magnesium germanium nitride (P3m1), biaxially strained by -0.75% in the (0001) plane; AM05; strain energy: 1.284 meV/atom; mean in-plane stress σ_∥ (positive = tensile): -2.299 GPa
rubidium azide (P4/mmm), biaxially strained by +1.5% in the (100) plane; r2SCAN+D3(BJ); strain energy: 1.186 meV/atom; mean in-plane stress σ_∥ (positive = tensile): 0.910 GPa
Ti₂CGe MAX phase (P6₃/mmc), uniaxially strained by +1.5% along [0001]; DFT (LDA); strain energy: 2.233 meV/atom; stress along the uniaxial loading direction (positive for tension): 3.873 GPa
antifluorite sodium selenide, biaxially strained by +0.5% in the (111) plane; DFT-PBEsol; strain energy: 0.164 meV/atom; mean in-plane stress σ_∥ (positive = tensile): 0.250 GPa
ordered AlP₀.₅As₀.₅ (P4̄m2), biaxially strained by +2% in the (001) plane; GFN1-xTB (tight binding); strain energy: 4.715 meV/atom; mean in-plane stress σ_∥ (positive = tensile): 1.708 GPa
antifluorite Li2Se (Fm-3m), -1% biaxial strain in the (111) plane; MS2; strain energy: 0.864 meV/atom; mean in-plane stress σ_∥ (positive = tensile): -0.925 GPa
GaBAs2 (P-4m2), -3.6% uniaxial strain along [110]; DFT-PBE; strain energy: 8.693 meV/atom; stress along the uniaxial loading direction (positive for tension): -4.034 GPa
fluorite-type PtAl2 (Fm-3m), +3% biaxial strain in the (110) plane; MEAM (force field); strain energy: -19.60 meV/atom; mean in-plane stress σ_∥ (positive = tensile): -12.33 GPa
calcium cyanamide (R3̄m), (0001)-plane biaxial strain: +1.5%, cell clamped out of plane; PET-MAD-S 1.6 (machine-learned potential); strain energy: 2.466 meV/atom; mean in-plane stress σ_∥ (positive = tensile): 1.714 GPa
AlBP2 (P3m1), +3% uniaxial strain along [1-100], other dimensions held; DFT-PBE; strain energy: 8.173 meV/atom; stress along the uniaxial loading direction (positive for tension): 5.295 GPa
rock-salt barium sulfide, biaxially strained by -0.75% in the (111) plane; DFT-PBEsol; strain energy: 0.977 meV/atom; mean in-plane stress σ_∥ (positive = tensile): -0.554 GPa
SnSi₅ (I4̄m2), biaxially strained by -1.5% in the (001) plane; DFT (LDA); strain energy: 4.708 meV/atom; mean in-plane stress σ_∥ (positive = tensile): -2.295 GPa